Simulation summary

C8H12ClNO6 (P-1, triclinic) by r2SCAN+rVV10 -> Cl quadrupolar coupling constant CQ (absolute value) 1.63 MHz, highest Cl NQR frequency 0.865 MHz
W3CrB2 (Fmm2, orthorhombic) by r²SCAN -> B quadrupolar coupling constant CQ (absolute value) 1.19 MHz, highest B NQR frequency 0.599 MHz
Pb3MgNb2O9 (Cm) by r²SCAN -> Nb quadrupolar coupling constant CQ (absolute value) 74.0 MHz, highest Nb NQR frequency 12.3 MHz
BaAu4Al4 (P42/nmc) by r²SCAN -> Al quadrupolar coupling constant CQ (absolute value) 2.95 MHz, highest Al NQR frequency 0.882 MHz
Sr2NiRuO6 (P4/mnc, tetragonal) by r2SCAN+U -> Ni quadrupolar coupling constant CQ (absolute value) 3.26 MHz, highest Ni NQR frequency 1.63 MHz, Ru-site Vzz -0.61 ×10²¹ V/m², Ru quadrupolar asymmetry parameter ηQ 0.00, Ru quadrupolar coupling constant CQ (absolute value) 6.84 MHz, highest Ru NQR frequency 2.05 MHz
Ba2BiCoO5 (Cmc2_1, orthorhombic) by r2SCAN+U -> Co quadrupolar coupling constant CQ (absolute value) 74.3 MHz, highest Co NQR frequency 15.2 MHz
CaAgGa2Al (I-4m2, tetragonal) by r²SCAN -> Al quadrupolar coupling constant CQ (absolute value) 3.64 MHz, highest Al NQR frequency 1.09 MHz
ScNi6Si6 (P6/mmm, hexagonal) by r²SCAN -> Ni quadrupolar coupling constant CQ (absolute value) 9.53 MHz, highest Ni NQR frequency 4.89 MHz